Computed values

Bi3(TeO6)(BO3) (P63), N incorporated on the O sublattice (N(O)), 6c position, (x, y, z) = (0.12, 0.58, 0.72), growth chemical potentials minimizing the defect's E_form
functional: r2SCAN with HSE06 band edges
formation energy with Fermi level at valence band top (charge +3): 1.55 eV
formation energy with Fermi level at valence band top (charge +2): 2.22 eV
formation energy with Fermi level at valence band top (charge +1): 3.18 eV
formation energy with Fermi level at valence band top (charge 0): 3.93 eV
formation energy with Fermi level at valence band top (charge -1): 5.13 eV

orthorhombic PbB4O7 (Pmn21), neodymium substituting for lead, in the growth environment that most promotes this defect
functional: r2SCAN with HSE06 band edges
remark: further charges may be stable
formation energy with Fermi level in mid gap: -0.23 eV

monoclinic hafnium(IV) oxide, Al-Cu pair (Al(Hf)–Cu(i))
functional: DFT (r2SCAN)
transition level above valence band (+3/+2): -0.34 eV
transition level above valence band (+2/+1): 0.64 eV
transition level above valence band (+1/0): 2.09 eV
transition level above valence band (0/-2): 4.40 eV

BiSe2 (bismuth diselenide) (C2/m), (31-2) facet, terminated by Se over Se, Se and Bi, from the bulk band edges
functional: r2SCAN+rVV10
electron affinity: 4.20 eV

tungstenite (tungsten(IV) sulfide) (P63/mmc), Ta-vacancy pair (Ta(W)–V(W))
functional: hybrid DFT (HSE06)
transition level above valence band (-1/-2): 0.69 eV
transition level below conduction band (-1/-2): 0.81 eV

Ca3InP3 (Pnma), O incorporated on the P sublattice (O(P)), 4c position, (x, y, z) = (0.1, 0.25, 0.89), growth chemical potentials minimizing the defect's E_form
functional: r2SCAN with HSE06 band edges
remark: further charges may be stable
formation energy with Fermi level at valence band top (charge +1): 1.06 eV
formation energy with Fermi level at valence band top (charge 0): 1.81 eV
formation energy with Fermi level at valence band top (charge -1): 2.39 eV

3C-carborundum, Ta incorporated on the Si sublattice (Ta(Si)), growth conditions giving the lowest defect formation energy
functional: r2SCAN with HSE06 band edges
remark: further charges may be stable
formation energy with Fermi level in mid gap: 2.71 eV

CsEuBr3 (cesium europium tribromide) (Pnma), (010) facet, terminated by half a layer of CsBr over Br, from the bulk band edges
functional: r2SCAN+rVV10
ionization energy: 2.73 eV

HgCd3Cl8 (R-3m), Hg vacancy
functional: r2SCAN+rVV10 with HSE06 band edges
remark: further charges may be stable
zero phonon line (electron capture at charge 0): 2.39 eV
relaxation energy (electron capture at charge 0): 2.69 eV

Sr3B2S6 (C2/c), (10-1) facet, terminated by S over Sr
functional: DFT (r2SCAN)
calculated gap at face: 2.66 eV

garnet Y3Al5O12, interstitial As (As(i)) diffusion, charge state -1
functional: DFT (r2SCAN)
remark: In r2SCAN a form with the displaced host atom further from the guest, or the host further rearranged, lies up to 0.4 eV below the lowest compact form; The lowest form's or the saddle's largest moves, in the smaller cell and then in HSE06, add up to over 0.8 Å, so HSE06's value is less sure
migration barrier (in all three dimensions): 0.94 eV

HfMnAl (P63/mmc), randomly substituted solid solution
functional: DFT (r2SCAN)
mean nearest neighbour distances (Hf–Mn): 3.03 Å
mean nearest neighbour distances (Hf–Al): 3.05 Å
mean nearest neighbour distances (Mn–Mn): 2.57 Å
mean nearest neighbour distances (Mn–Al): 2.61 Å
mean nearest neighbour distances (Al–Al): 2.66 Å

alpha-ferric fluoride, (10-14) facet, terminated by F over FeF
functional: r2SCAN+U
surface energy: 0.83 J/m2

SrY2O4 (strontium yttrate) (Pnma), Zr incorporated on the Y sublattice (Zr(Y)), Wyckoff position 4c at (0.08, 0.25, 0.89)
functional: DD-RSH-CAM
remark: further charges may be stable
transition level above valence band (+1/0): 6.26 eV
transition level below conduction band (+1/0): 0.55 eV

Bi3O2Se3 (I4/mmm), (001) facet, terminated by Se over Bi
functional: r2SCAN+rVV10
surface energy: 0.28 J/m2

rhombohedral aluminium trifluoride, Be incorporated on the Al sublattice (Be(Al)), growth conditions giving the lowest defect formation energy
functional: r2SCAN with HSE06 band edges
remark: further charges may be stable
formation energy with Fermi level in mid gap: 0.09 eV

BeSiP2 (I-42d), (110) surface, ending in BeSiP2 over BeSiP2, from the bulk band edges
functional: hybrid DFT (HSE06)
ionization energy: 6.03 eV

CuAlTeS (I212121), (011) facet, terminated by Cu over Te, from the bulk band edges
functional: hybrid DFT (HSE06)
electron affinity: 3.76 eV

cubic diamond (carbon), Mg–vacancy pair (Mg(C)–V(C))
functional: hybrid DFT (HSE06)
remark: Mg_C–v_C(-4) may not be converged
net spin moment (charge -4): 0 μB

RuB (P-6m2), (0001) surface, ending in half a plane of B over Ru
functional: DFT (r2SCAN)
work function: 5.39 eV

Li2SrGeS4 (I-42m), (100) facet, terminated by 2 S over Li2SrGe
functional: DFT (r2SCAN)
filled surface states above valence top: 0.11 eV
tensile surface stress averaged over directions: 0.8 N/m

CsCu5Se3 (Pmma), (101) facet, terminated by Cu over Se, from the bulk band edges
functional: DFT (r2SCAN)
electron affinity: 3.35 eV

C28H22N2O18Sm2 (P-1), H vacancy (V(H)), 2i site, fractional coordinates 0.43, 0.39, 0.93, in equilibrium with the competing phases the host would decompose into
functional: r2SCAN+rVV10 with HSE06 band edges
formation energy with Fermi level in mid gap: 2.22 eV

NiAs-type titanium monoantimonide, (10-10) facet, terminated by Sb over 2 Ti
functional: DFT (r2SCAN)
outer atoms move out from slab middle (Sb): 0.04 Å

alpha-hafnium tungstate, (110) facet, terminated by O (out of Hf2W2O5) over O, W, O, O, 2 O, O, Hf2W2O4 (out of Hf2W2O5) and O, from the bulk band edges
functional: DFT (r2SCAN)
electron affinity: 4.78 eV

CaZn2P2 (P-3m1), (10-11) facet, terminated by Zn over P
functional: DFT (r2SCAN)
outer atoms move out from slab middle (Zn): -0.50 Å

SrAgSF (P4/nmm), F vacancy, in the growth that favours it most
functional: r2SCAN with HSE06 band edges
remark: The perfect crystal gains by a distortion that a defect or a carrier set off in another calculation, so it is probably unstable at 0 K, and these numbers are for the undistorted form
formation energy with Fermi level in mid gap: 1.16 eV

Ba2DySbO6 (Fm-3m), Dy vacancy (V(Dy))
functional: r2SCAN with HSE06 band edges
remark: further charges may be stable
unpaired electrons outside 4f shells (charge +1): 2
unpaired electrons outside 4f shells (charge -2): 1
unpaired electrons outside 4f shells (charge -3): 0.00

KGeO(PO4) (Pna21), V on Ge's site, site 4a at 0.13 0.5 0.56
functional: r2SCAN with HSE06 band edges
remark: further charges may be stable
unpaired electrons (charge +1): 0.00
unpaired electrons (charge 0): 1
unpaired electrons (charge -1): 2

BaTm2S4 (Pnma), (100) facet, terminated by Ba over S
functional: r2SCAN+rVV10
outer atoms move out from slab middle (Ba): -0.28 Å

Pr6RuBr10 (P-1)
functional: r2SCAN+rVV10
remark: 4f levels left out
energy above hull: 0.0 meV/atom
density: 4.99 g/cm³
net moment without 4f moments: 0.00 μB per formula unit

bixbyite diindium trioxide (Ia-3), C-W pair (C(O)–W(In))
functional: hybrid DFT (HSE06)
remark: C_O–W_In(+7) has rearranged away from the named sites; the host may rearrange around C_O–W_In(+7); C_O–W_In(+7) may not be converged; C_O–W_In(+6) has rearranged away from the named sites; the host may rearrange around C_O–W_In(+6); C_O–W_In(+6) may not be converged; a level of C_O–W_In may be missing
transition level above valence band (+7/+6): 1.09 eV
transition level below conduction band (+7/+6): 1.51 eV